Simulation summary

A Zn atom (bonded to 5 O at 1.95 to 2.19 Å) in amorphous In-Ga-Zn-O (In:Ga:Zn = 4:2:3) (pristine structure from quench run 1) was studied in r2SCAN (remark: such values missed their lab check; a learned potential made the glass), where its quadrupole coupling C_Q of ⁶⁷Zn equals -12.8 MHz and its field-gradient asymmetry η equals 0.64. Within LAK on r2SCAN geometries, a Zn atom (bonded to 4 O at 1.94 to 2.13 Å) in amorphous Ga-Zn oxide (Ga:Zn = 1:2) (defect-free, quenched sample 2) (remark: such values missed their lab check; a learned potential made the glass) is found to have a quadrupole coupling C_Q of ⁶⁷Zn of 32.1 MHz. A Zn atom (bonded to 5 O; 3.81 Å from the defect) at interstitial H (charge -1; as H on metal; nearest metals Ga at 1.6 Å, Zn at 2.0 Å, Zn at 2.8 Å, Zn at 2.9 Å and Zn at 3.1 Å) in amorphous Ga-Zn oxide (Ga:Zn = 1:5) was studied in LAK on r2SCAN geometries (remark: such values missed their lab check; a learned potential made the glass; usually not the lowest form at this charge; includes a lasting rearrangement of the glass), where its quadrupole coupling C_Q of ⁶⁷Zn equals 18.4 MHz. A Zn atom (bonded to 4 O at 1.90 to 2.15 Å) in amorphous In-Zn mixed oxide with a molar In-to-Zn ratio of 1:2 (pristine structure from quench run 2) was studied in r2SCAN (remark: such values missed their lab check; a learned potential made the glass), where its quadrupole coupling C_Q of ⁶⁷Zn equals 25.8 MHz and its field-gradient asymmetry η equals 0.80. A Zn atom (bonded to 4 O at 1.92 to 2.18 Å) in amorphous In-Ga-Zn-O (In:Ga:Zn = 1:3:2) (pristine structure from quench run 4) was studied in r2SCAN with semicore states (remark: such values missed their lab check; a learned potential made the glass), where its quadrupole coupling C_Q of ⁶⁷Zn equals 35.5 MHz. Within LAK on r2SCAN geometries, a Zn atom (neighbours O at 1.98, 1.99 and 2.01 Å; H at 1.73 Å; nearest metal Ga at 3.13 Å; 1.73 Å from the defect) at interstitial H (charge -1; as H on metal; nearest metals Zn at 1.7 Å, Zn at 1.8 Å, Zn at 3.5 Å, Ga at 3.6 Å and In at 3.7 Å) in InGaZnO$_{4}$ in a low-density amorphous state at 5.24 g/cm³ (remark: such values missed their lab check; a learned potential made the glass; usually not the lowest form at this charge; includes a lasting rearrangement of the glass) is found to have a quadrupole coupling C_Q of ⁶⁷Zn of -8.6 MHz and a field-gradient asymmetry η of 0.21. A Zn atom (bonded to 4 O; 2.54 Å from the defect) at an O vacancy holding one H (charge -1; as H on metal; the missing O was bonded to 2 In, 1 Ga and 1 Zn; nearest metals Zn at 1.8 Å, In at 1.8 Å, Zn at 2.5 Å, In at 2.7 Å and In at 3.5 Å) in amorphous In-Ga-Zn-O (In:Ga:Zn = 4:1:1) was studied in LAK on r2SCAN geometries (remark: such values missed their lab check; a learned potential made the glass; it may ionize in a larger cell; metals trap two of the electrons, and in HSE06 such forms are almost never as stable as charge +1), where its quadrupole coupling C_Q of ⁶⁷Zn equals 44.2 MHz. A Zn atom (bonded to 3 O; 2.72 Å from the defect) at an O vacancy (charge +2; the missing O was bonded to 4 Zn; nearest metals Zn at 2.2 Å, Zn at 2.3 Å, Zn at 2.5 Å, Zn at 2.6 Å and Zn at 2.7 Å) in amorphous In-Ga-Zn-O (In:Ga:Zn = 1:3:6) was studied in HSE06 on r2SCAN geometries (remark: such values missed their lab check; a learned potential made the glass), where its quadrupole coupling C_Q of ⁶⁷Zn equals 51.1 MHz.